According to transition-state theory on optB88-vdW//r2SCAN+rVV10, MoCl5 adsorbed on a full inhibitor layer of butyl(dimethylamino)dimethylsilane (bound by SiMe2(nBu)(NMe2) + H* → SiC6H15* + C2H7N; 2.1 per nm²) on amorphous SiO2 with 4.1 OH per nm² (1.45 nm² cell, gas at 10 Pa) (remark: not checked against measurements; one patch of a glass that a learned potential made; the slab has a lower form; with estimated vibrations) has a log10 of the equilibrium fractional coverage by the intact molecule, ignoring reactions (400 °C) of -7.0. At the transition-state theory on rev-vdW-DF2//r2SCAN+rVV10 level, ethanol adsorbed on bare copper(111) (at a gas pressure of 10 Pa, in a 0.88 nm² simulation cell) (remark: this method missed its lab check on desorption) shows a log10 of the equilibrium fractional coverage by the intact molecule, ignoring reactions (250 °C) of -7.8. At the transition-state theory on r2SCAN+rVV10 level, CF3C2H4SH adsorbed on amorphous HfO₂ with 6.7×10¹⁴ OH/cm² (at a gas pressure of 10 Pa, in a 1.19 nm² simulation cell) (remark: not checked against measurements; one patch of a glass that a learned potential made) shows a log10 of the equilibrium fractional coverage by the intact molecule, ignoring reactions (250 °C) of -4.0. At the transition-state theory on optB88-vdW//r2SCAN+rVV10 level, tetrakis(dimethylamido)molybdenum adsorbed on bare ruthenium(0001) (at a gas pressure of 10 Pa, in a 1.01 nm² simulation cell) (remark: not checked against measurements; crowded by its periodic images) shows a log10 of the equilibrium fractional coverage by the intact molecule, ignoring reactions (250 °C) of 0.0. According to transition-state theory on r2SCAN+rVV10, Hf(NO3)4 adsorbed on a full inhibitor layer of acetylacetone (enol) (bound by Hacac + NH2* → C5H7O2* + NH3; 3.4 per nm²), less one molecule per cell, on amorphous Si₃N₄ with surface densities of 4.3 NH₂ and 4.3 NH per nm² (at a gas pressure of 10 Pa, in a 1.16 nm² simulation cell) (remark: not checked against measurements; one patch of a glass that a learned potential made; the slab has a lower form; with estimated vibrations) has a log10 of the equilibrium fractional coverage by the intact molecule, ignoring reactions (250 °C) of -0.7. At the transition-state theory on optB88-vdW//r2SCAN+rVV10 level, tris(dimethylamino)silane adsorbed on a full inhibitor layer of aniline (bound by aniline → C6H6N* + ½ H2; 2.0 per nm²) on bare tungsten(110) (at a gas pressure of 10 Pa, in a 1.48 nm² simulation cell) (remark: not checked against measurements; its electronic state is in doubt; with estimated vibrations) shows a log10 of the equilibrium fractional coverage by the intact molecule, ignoring reactions (250 °C) of -4.7. At the transition-state theory on optB88-vdW//r2SCAN+rVV10 level, H2 adsorbed on wurtzite CoO(0001) with 5.7 bridging OH per nm² (a model of cobalt's native oxide), carrying the product of MoCl5 → MoCl4* + Cl* (1.40 nm² cell, gas at 10 Pa) (remark: not checked against measurements; the precursor's own reaction is doubtful; this method nearly closes the oxide's gap) shows a log10 of the equilibrium fractional coverage by the intact molecule, ignoring reactions (250 °C) of -10.3. According to transition-state theory on rev-vdW-DF2//r2SCAN+rVV10, PH3 adsorbed on bare Si0.5Ge0.5(100), with buckled dimers (p(2×2)) (1.22 nm² cell, gas at 10 Pa) (remark: not checked against measurements; one random arrangement of the alloy) has a log10 of the equilibrium fractional coverage by the intact molecule, ignoring reactions (250 °C) of -2.2.